Computed values

Calculations on Sr2Au3Ga (Cm) (no spin) with r2SCAN meta-GGA yield a ρ of 9.53 g/cm3, an atomisation energy per atom of 3.52 eV per atom and a DOS at the Fermi level of 0.55 per eV per atom.